Calculated properties

According to harmonic transition-state theory on RPBE//rev-vdW-DF2, the reaction SiHCl₃* → SiHCl₂* + Cl* on Co/Si-terminated CoSi(100) precovered with 1.9 (EtCp) per nm² (1.56 nm² surface supercell) (remark: DFT didn't follow the whole path) has a log₁₀(k_−1/s⁻¹), reverse step, per site with θ = 1 for each reacting adsorbate, T = 300 °C of -0.4.
According to harmonic transition-state theory on rev-vdW-DF2, the surface reaction CH₃CH₂I* → CH₂CH₂I* + H* on the (0001) face of ruthenium at an initial methylcyclopentadienyl (MeCp) coverage of 1.9 nm⁻² (1.59 nm² surface supercell) (remark: this method missed its lab check on clean surfaces' barriers; an adsorbed state may be short-lived; the saddle is mainly another motion than the bond's breaking; further bonds break past the saddle) has a log₁₀(k_−1/s⁻¹), reverse step, per site with θ = 1 for each reacting adsorbate, T = 300 °C of 13.1.
At the harmonic transition-state theory on r²SCAN+rVV10//rev-vdW-DF2 level, the reaction cyclo[CH(O)CHCHCHCH]* → (Cp)* + O* on Rh(111) precovered with 9.9 O per nm² (1.01 nm² surface supercell) (remark: the same calculation in rev-vdW-DF2 missed its lab check on clean surfaces' barriers; the layer rearranges into a higher form than its reference, and a lower one may exist; the search may have missed a lower arrangement of the layer; the slab's lower magnetic state isn't used) shows a log₁₀(k_−1/s⁻¹), reverse step, per site with θ = 1 for each reacting adsorbate, T = 300 °C of -3.7.
According to harmonic transition-state theory on optB88-vdW//rev-vdW-DF2, the surface reaction Ir(cyclo[C(CH₂)CHCHCHCH])(chd)(ads) → Ir(chd)(ads) + cyclo[C(CH₂)CHCHCHCH](ads) on Ir(100) (chd: 1,3-cyclohexadiene) (remark: the same calculation in rev-vdW-DF2 missed its lab check on barriers; the barrier may be far too high, as the path may not begin at the reactant's lowest pose) has a log₁₀(k_−1/s⁻¹), reverse step, per site with θ = 1 for each reacting adsorbate, T = 300 °C of -1.3.
At the harmonic transition-state theory on RPBE//rev-vdW-DF2 level, the reaction SiH3CH3* → CH3* + SiH3* on Ni-terminated δ-Ni2Si(100) (axes b < a < c) precovered with 13.4 Si per nm² (1.05 nm² surface supercell) (remark: the surface itself rearranges) shows a log₁₀(k_−1/s⁻¹), reverse step, per site with θ = 1 for each reacting adsorbate, T = 300 °C of -14.0 and a log10 of the reactive sticking probability at 300 °C of -19.9.
At the harmonic transition-state theory on rev-vdW-DF2 level, NiCl₂* → NiCl* + Cl* on a NiAl(110) slab (Al/Ni-terminated) with a preadsorbed Cl coverage of 7.5 nm⁻² (0.94 nm² surface supercell) (remark: this method missed its lab check on clean surfaces' barriers; the saddle has no imaginary mode on a rigid slab; the layer rearranges into a higher form than its reference, and a lower one may exist) shows a log₁₀(k_−1/s⁻¹), reverse step, per site with θ = 1 for each reacting adsorbate, T = 300 °C of 3.2 and a log10 γ (reaction probability per gas-phase collision with the surface, no blocking by the layer, 300 °C) of 0.0.
At the harmonic transition-state theory on RPBE//rev-vdW-DF2 level, the reaction SiH3Cl* → SiH3* + Cl* on Si-terminated PtSi(011) (axes b < a < c) precovered with 17.7 Pt per nm² (1.58 nm² cell) (remark: a bond is so stretched that an adsorbate may be little more than its pieces; the path may rise further; only an estimate, as no saddle converged; further bonds break past the saddle) shows a log₁₀(k_−1/s⁻¹), reverse step, per site with θ = 1 for each reacting adsorbate, T = 300 °C of 2.3.
According to harmonic transition-state theory on r²SCAN+rVV10//rev-vdW-DF2, the surface reaction Al(CH₃CH(CH₂)CH₃)3F(ads) → Al(CH₃CH(CH₂)CH₃)3(ads) + F(ads) on RuAl(100) with Al termination (remark: the same calculation in rev-vdW-DF2 missed its lab check on barriers; only an estimate, as no saddle converged) has a log₁₀(k_−1/s⁻¹), reverse step, per site with θ = 1 for each reacting adsorbate, T = 300 °C of 0.9.
According to harmonic transition-state theory on RPBE//rev-vdW-DF2, the dissociation step *Co(CH₂CHCH₂)(CO)₃ → *Co(CH₂CHCH₂)(CO)₂ + *CO on the (110) facet of CoSi₂ terminated by both Co and Si (remark: DFT didn't follow the whole path) has a log₁₀(k_−1/s⁻¹), reverse step, per site with θ = 1 for each reacting adsorbate, T = 300 °C of -8.3 and a log10 of the reactive sticking probability at 300 °C of -11.7.